- a C dangling bond (backed by three Si, a C adatom on the hollow site) near the interface of SiO2 on the polar faces of 4H-SiC (model 4), 0.5 Å into the amorphous SiO2 from interface 1, the Si face, (0001), of 4H-SiC against SiO2, total charge 0, reaction: C• + H2 → C-H + H: r²SCAN (remark: one path at one site in one model; the released atom ends up bonded, not free; the same calculation in HSE06 missed its lab check) ΔE‡ (forward) 0.43 eV, reverse barrier 2.66 eV, ΔE = E_final − E_initial -2.23 eV
- pristine monoclinic ZrO2(-111), Cl atom (bonded to Zr of the surface) of reacted HCl (split into Cl (on Zr) and H (on O)), coverage 0.75 per nm²: PBEsol ΔSCF on r2SCAN+rVV10 geometries (remark: its lab check passed, but had no case like this; other products may be lower) Cl 2p3/2 core ionization energy (relative to the vacuum level of the surface with no adsorbate, calibrated using one experimental peak) 203.31 eV
- C-type scandia, lanthanum-for-scandium substitution (LaSc), on the 8a site with 6 O neighbours at a mean 2.12 Å: r2SCAN with HSE06 band edges + a polaron self-interaction correction ZPL of the conduction-band-to-defect transition (initial charge state +1) 5.02 eV, Franck-Condon shift dFC for capture of an electron by a center of charge +1 1.21 eV, mean phonon energy Eph for capture of an electron by the +1 charge state 62 meV, lower bound on the Huang–Rhys factor S for electron capture in charge state +1 19.6, classical CC-diagram barrier to nonradiative electron trapping by a defect of charge +1 2.98 eV, FWHM at 300 K of the luminescence from electron capture by a centre of charge +1 0.71 eV
- SiC (P63mc), Ge on Si's site at the triple Shockley stacking fault (5,3) on (0001), 4H polytype, Zhdanov numbers counted towards the Si face, charge 0: r2SCAN (VASP) (remark: not checked against measurements) E_seg (site nearest the SF plane vs. bulk h site, negative = bound) 0.021 eV, segregation energy at the most stable site near the fault (relative to the bulk hexagonal site, negative if bound) 0.000 eV
- Cu (copper) (Fm-3m), freestanding 0.45-nm-diameter nanowire oriented along the [100] direction, 5 atoms per repeat: r²SCAN (remark: this method missed its lab check on elements' work functions) work function 4.26 eV
- near-interface regular oxygen atom, a-Al2O3 on a-InGaZnO4, 0.4 Å into the amorphous Al2O3 from interface 2, total charge +1, reaction: O-H → H on another O, sought towards the channel's middle: HSE06 (remark: one path at one site in one model; the start is hardly a minimum; not checked against measurements) ΔE‡ (forward) 0.02 eV, ΔE = E_final − E_initial -0.86 eV
- gas-phase dissociative ionization e⁻ + Mo(NCMe) → Mo + MeCN⁺ + 2 e⁻, NCMe: acetonitrile: CCSD(T)//ωB97X-D3(BJ) (remark: not checked against measurements) thermodynamic threshold energy at 0 K 12.75 eV
- a-InGaZnO (In:Ga:Zn = 1:4:1), O atom (bonded to 3 Ga; 3.62 Å from the defect) at interstitial H (charge +1; as a hydroxyl; nearest metals In at 2.4 Å, Ga at 2.5 Å, Ga at 2.6 Å, Ga at 2.8 Å and Ga at 3.0 Å): HSE06 on r2SCAN geometries (remark: such values missed their lab check; a learned potential made the glass) nuclear quadrupole coupling constant C_Q of ¹⁷O 5.60 MHz
- (2×1)-reconstructed Si0.5Ge0.5(100) surface with each dimer atom terminated by one hydrogen atom, etch step (*Ge)2(*SiH)GeH + NF2(g) → (*Ge)2(*SiH)Ge• + NHF2(g) (NF2• taking H), 1.22 nm² cell: HSE06-D3(BJ)//r2SCAN+rVV10 (remark: its k-points omit Γ, so the gap may be too wide; one random arrangement of the alloy) calculated initial thin-slab band gap including surface states 2.07 eV, E_HOMO (slab, before reaction, vs. vacuum) -5.27 eV, lowest unoccupied level of the slab relative to the vacuum level before reaction -3.20 eV, calculated energy gap Eg of the thin slab with its surface states at the transition state 1.24 eV, calculated thin-slab E_gap incl. surface states after reaction and desorption of any volatile product 1.23 eV, vacuum-aligned highest occupied level of the product slab, free of gaseous products -5.14 eV
- Ga dangling bond back-bonded to three As atoms near the HfO2/GaAs(110) interface, 1.0 Å into the GaAs from interface 2, the lower (110) face of GaAs against HfO2, total charge 0, reaction: Ga• + HF → Ga-F + H: HISS (remark: one path at one site in one model; the released atom ends up bonded, not free; not checked against measurements) ΔE = E_final − E_initial -1.01 eV
- amorphous InGaZnO4 of low density (4.75 g/cm³), O atom (of a hydroxyl; neighbours Ga at 2.04 Å (which has 5 O), In at 2.26 Å (5 O), In at 2.42 Å (6 O); H at 0.976 Å; 0.98 Å from the defect) at interstitial H (charge +1; as a hydroxyl; nearest metals Ga at 2.5 Å, In at 2.8 Å, In at 2.9 Å, In at 3.0 Å and In at 3.0 Å): HSE06 ΔSCF on r2SCAN geometries (remark: a learned potential made the glass; includes a lasting rearrangement of the glass; without the cell's charged background, about 0.2 eV higher per unit of positive charge) core-electron binding energy shift ΔCEBE of O 1s from the O mean in the defect-free film 1.25 eV
- Sn solute at the Σ5(210)[001] STGB in fcc Ir, one solute atom per 0.83 nm²: PBEsol (remark: only its sign in r2SCAN was checked against measurements; the fracture surfaces are metastable) change in ideal work of separation per segregant atom, Rice-Wang thermodynamic model, segregant at its most favourable site on either fracture surface (negative if embrittling) -2.25 eV
- aqueous-phase H2O2 oxidation of the Si-Si bond in a Si(GeH3)(SiH3)(OH)-SiH3 cluster representing SiGe, 3 further explicit waters, etchant at 1 mol/L, multistep oxidation: PBE0-D3(BJ)/SMD//B3LYP-D4 (remark: this method missed its lab check; in ωB97M-V/SMD it lies below a neighboring minimum, so is no barrier from that side) ΔG at 25 °C from the separated reactants to the first transition state (Si–O bond formation with hydrogen transfer) 69.9 kJ/mol
- shorted metal-ferroelectric-metal structure of Pca2_1 Hf0.5Zr0.5O2(001) with Mo(111) as top and bottom electrodes, 8 cation planes thick, ordered alloy, bcc Mo strained to fit the film, abrupt single-domain model, polarization counted from cubic fluorite, at the interface that the polarization points away from: r2SCAN+rVV10 (remark: not checked against measurements; the electrode is strained by up to 6.3%; an electrode reconstructed) height of the first electrode layer above the film's outermost cations 2.92 Å, electrode rumpling (first atomic layer) 0.11 Å, areal Bader charge density of the nearer half of the electrode 2.97 e/nm², mean QTAIM charge of the outermost O atoms in the film -1.26 e, largest outward offset of the film's O from its terminal cation layer 1.74 Å
- the gas-phase dissociation BeF → Be + F: B2GP-PLYP-D3(BJ)//ωB97X-D3(BJ) (remark: not checked against measurements) 0 K bond dissociation energy 5.88 eV
- amorphous In-Ga-Zn oxide (In:Ga:Zn = 1:1:4), Zn atom (bonded to 4 O at 1.94 to 2.01 Å), defect-free, quenched sample 2: LAK on r2SCAN geometries (remark: such values missed their lab check; a learned potential made the glass; the sign means little, as η is near 1) nuclear quadrupole coupling constant C_Q of ⁶⁷Zn 14.6 MHz
- stack of α-In2Se3-type In2S3 (fourfold side up), α-In2Se3-type In2S3 (fourfold side up) and α-In2Se3-type In2S3 (fourfold side down) (bottom to top) in AcBbA BaCcB CaAbC stacking, sites lettered from the bottom, anions in capitals: HSE06-D3(BJ) on r2SCAN+rVV10 geometries (remark: not checked against measurements; rough, as the gap is nearly or fully closed) electrostatic potential jump from the vacuum below to the vacuum above 1774.6 mV, P_2D (out of plane, positive upward) 15.713 pC/m
- a-InGaZnO (In:Ga:Zn = 1:3:2), 17 non-hydroxyl O atoms (those within 4 Å of the defect) at an O vacancy holding two H (charge +2; as one H on metal and a hydroxyl; the missing O was bonded to 2 In, 1 Ga and 1 Zn; nearest metals Ga at 1.7 Å, In at 2.2 Å, Zn at 2.6 Å, In at 2.7 Å and Ga at 3.7 Å): r²SCAN (remark: not checked against measurements; a learned potential made the glass; without the cell's charged background, about 0.2 eV higher per unit of positive charge) site-averaged initial-state O 1s CLBE shift relative to the same sites without the defect 0.21 eV
- gas-phase reaction ZnMe(OEt) → ZnHMe + MeCHO: transition-state theory on r2SCAN-D4//PBE0-D3(BJ) (remark: not checked against measurements) log10 of the HPL rate constant k∞ in s⁻¹ at 200 °C -1.4, log10 of the HPL rate constant k∞ in s⁻¹ at 300 °C 1.2, log10 of the HPL rate constant k∞ in s⁻¹ at 400 °C 3.1
- amorphous SiO2 with 4.1 OH/nm², reaction O-H* + (O)2WCl3* → (O)3WCl2* + HCl (later ligand exchange; following O-H* + WCl5 → O-WCl4* + HCl and then O-H* + O-WCl4* → (O)2WCl3* + HCl; the grafted W is bonded to two O of the surface), 1.45 nm² cell: r2SCAN+rVV10 (remark: not checked against measurements; may be largely strain; one patch of a glass that a learned potential made) reaction energy to the separated products 1.21 eV, reaction energy to the adsorbed products, before desorption 0.82 eV, energy of desorption of the gaseous product 0.40 eV
- CH3CO adsorbed on Al/Co-terminated CoAl(110): r2SCAN+rVV10//rev-vdW-DF2 (remark: the same calculation in rev-vdW-DF2 missed its lab check; the slab's lower magnetic state isn't used) E_form (ref. CH4(g), H2O(g), H2(g)) 1.25 eV
- the aqueous equilibrium [La(HO2)2(H2O)5]⁺ + HO2⁻ ⇌ [La(HO2)3(H2O)3] + 2 H2O, ligand, in any protonation state: peroxide: PBE0-D3(BJ)/SMD//B3LYP-D4 with no outer waters (remark: the same calculation in ωB97M-V/SMD missed its lab check; the method's mean absolute error on like measurements is 8.8 log units) common logarithm of the equilibrium binding constant at 25 °C 8.8
- acid dissociation equilibrium [Ru(NH3)5(H2O)]³⁺ ⇌ [Ru(NH3)5(OH)]²⁺ + H⁺ in water: r2SCAN-D4/SMD//B3LYP-D4 with 12 explicit outer waters (remark: the same calculation in ωB97M-V/SMD missed its lab check; the method's mean absolute error on like measurements is 2.6 log units) acidity constant pK_a at 25 °C -0.2
- otherwise bare Ge0.875Sn0.125(001)-2×1 surface, biaxially strained by −1.9% to match the in-plane lattice of Ge, reaction H* + H* → H2(g) (recombinative desorption) at neighbouring atoms of two dimers in one row (Ge-H and Ge-H), 2.56 nm² cell: transition-state theory on RPBE//r2SCAN+rVV10 (remark: r2SCAN+rVV10 missed its lab check on barriers; a state with two lone dangling bonds may have a lower, spin-polarized form; one random arrangement of the alloy) log10(k/s⁻¹) at 300 °C 3.7, log10(k/s⁻¹) at 400 °C 5.1, log10(k/s⁻¹) at 500 °C 6.1
- 3C-SiC (F-43m) with N on 1.56% of the C sites (7.6×10²⁰ cm⁻³), periodic array of neutral dopants, at the undoped r2SCAN lattice, no spin-orbit coupling: HSE06 on r2SCAN geometries (remark: not checked against measurements) EF − EC (rigid-band approximation, undoped host at the same electron concentration) 0.431 eV, rigid-band DOS at EF of the host at the same n-type carrier concentration 2.8e+21 per eV per cm³
- wurtzite Al0.67Sc0.33N alloyed with B at 16.7% of the cation sites, (0001) film at +3% biaxial strain, one quasi-random Al24Sc16B8N48 cell, single domain: r²SCAN (remark: not checked against measurements) C11 241 GPa, C12 114 GPa, C13 114 GPa, C33 159 GPa, C44 109 GPa
- a-InGaZnO (In:Ga:Zn = 3:1:1), O atom (bonded to 4 Zn; 3.09 Å from the defect) at an O vacancy holding two H (charge +2; as one H on metal and a hydroxyl; the missing O was bonded to 1 In and 3 Zn; nearest metals In at 2.0 Å, Zn at 2.1 Å, Zn at 2.3 Å, Zn at 2.8 Å and Zn at 3.1 Å): HSE06 on r2SCAN geometries (remark: such values missed their lab check; a learned potential made the glass; the sign means little, as η is near 1) nuclear quadrupole coupling constant C_Q of ¹⁷O -0.74 MHz
- gas-phase dissociative electron attachment e⁻ + SnMe2(SiH3) → SnMe2 + SiH3⁻: CCSD(T)//ωB97X-D3(BJ) (remark: not checked against measurements) thermodynamic threshold energy at 0 K 0.23 eV
- Ge dangling bond with three Ge back-bonds in the near-interface region of Ge(001) covered by GeO2, 1.5 Å into the Ge from interface 2, total charge 0, reaction: Ge-H → bare Ge + H in a nearby bond: RPBE + transition-state theory with a kT/h prefactor (remark: one path at one site in one model; may include a change elsewhere in the stack; more than one step, with one saddle converged; not checked against measurements) order of magnitude, log10(k/s⁻¹), of the forward rate with zero-point vibrational energy correction at 125 °C -3.6, order of magnitude, log10(k/s⁻¹), of the forward rate with zero-point vibrational energy correction at 400 °C 3.4
- vacant O site in amorphous In–Ga–Zn oxide (In:Ga:Zn = 2:3:1), 174-atom sample no. 4: DD-PBE0 (remark: a learned potential made the glass; not checked against measurements; corrected for the glass's own relaxation) energy of the conduction band minimum relative to the (+2/0) transition level, between each charge state's most favourable site 0.34 eV
- SiH2(NMe2)2 adsorbed on bare Co(0001), coverage 1.19 per nm², reacted: split into SiC4H13N2 (on Co) and H (on Co), 1 Si-H bond opened: vdW-DF2 (remark: the same calculation in r2SCAN+rVV10 missed its lab check; other products may be lower) reactive adsorption energy relative to the gas-phase molecule (negative = exothermic) -1.21 eV
- gaseous Si(vinyl)F2, name: difluoro(vinyl)silicon: ωB97X-D3(BJ) ZPE 1.323 eV, min. harmonic vib. freq. 107 cm⁻¹, highest harmonic frequency 3237 cm⁻¹